{"formula": "monoclinic Fr₃BiF₇", "sg": "Cm", "xc": "r2SCAN shifted to the HSE06 gap", "refractive index at 589 nm in a direction 19° from the a axis": 1.61, "RI at 589 nm (60° from the c axis)": 1.63, "refractive index along the b axis at 589 nm": 1.63}
{"formula": "orthorhombic Ca₂AlCrO₅", "sg": "Ima2", "xc": "r2SCAN+U shifted to the HSE06 gap", "na(589 nm)": 1.85, "refractive index along the b axis at 589 nm": 1.91, "refractive index along the c axis at 589 nm": 1.89}
{"formula": "triclinic Cs₂Cu₃NiF₁₀", "sg": "P1̄", "xc": "r2SCAN+U shifted to the HSE06 gap", "refractive index at 589 nm in a direction 30° from the b axis": 1.51, "RI at 589 nm (50° from the c axis)": 1.55, "RI at 589 nm (45° from the c axis)": 1.58}
{"formula": "MnPS3", "sg": "P21/c", "xc": "r2SCAN shifted to the HSE06 gap", "refractive index along the b axis at 589 nm": 2.48, "RI at 589 nm (44° from the c axis)": 2.48, "refractive index at 589 nm in a direction 19° from the a axis": 2.63}
{"formula": "monoclinic FrNbS₄", "sg": "C2/c", "xc": "r2SCAN+rVV10 shifted to the HSE06 gap", "refractive index at 589 nm in a direction 23° from the a axis": 2.26, "RI at 589 nm (24° from the c axis)": 2.59, "refractive index along the b axis at 589 nm": 3.09}
{"formula": "NaLi2Sb3S6", "sg": "C2/m", "xc": "r2SCAN shifted to the HSE06 gap", "refractive index at 589 nm in a direction 36° from the a axis": 3.25, "RI at 589 nm (48° from the c axis)": 3.83, "refractive index along the b axis at 589 nm": 4.02}
{"formula": "C12H13BrO2", "sg": "C2", "xc": "r2SCAN+rVV10 shifted to the HSE06 gap", "refractive index at 589 nm for light polarized almost perpendicular to the bc plane": 1.62, "refractive index along the b axis at 589 nm": 1.76, "RI at 589 nm (9° from the c axis)": 1.87}
{"formula": "monoclinic Tl₂AcBiS₄", "sg": "P2/m", "xc": "r2SCAN shifted to the HSE06 gap+SOC", "refractive index at 589 nm in a direction 39° from the a axis": 3.74, "RI at 589 nm (21° from the c axis)": 3.84, "refractive index along the b axis at 589 nm": 3.88}
{"formula": "triclinic Ca₄Al₃CrSiBO₁₄", "sg": "P1", "xc": "r2SCAN+U shifted to the HSE06 gap", "RI at 589 nm (40° from the c axis)": 1.71, "refractive index at 589 nm in a direction 39° from the b axis": 1.73, "refractive index at 589 nm in a direction 4° from the a axis": 1.76}
{"formula": "monoclinic KAcCu₂H₆", "sg": "C2/c", "xc": "r2SCAN shifted to the HSE06 gap", "refractive index at 589 nm in a direction 6° from the a axis": 2.23, "refractive index along the b axis at 589 nm": 2.26, "refractive index (589 nm, nearly ⊥ ab plane)": 2.31}
{"formula": "trigonal NaPdInF₆", "sg": "P3̄1c", "xc": "r2SCAN shifted to the HSE06 gap", "n⊥c (λ = 589 nm)": 1.54, "refractive index along the c axis at 589 nm": 1.49}
{"formula": "orthorhombic TaO₂At", "sg": "Cmcm", "xc": "r2SCAN+rVV10 shifted to the HSE06 gap", "na(589 nm)": 3.29, "refractive index along the b axis at 589 nm": 2.44, "refractive index along the c axis at 589 nm": 2.54}